Calculated properties

* Sr2TaSnO6 in P4/mmm: SCAN DOS near E_F (about ±0.2 eV) 0.367 states/eV per atom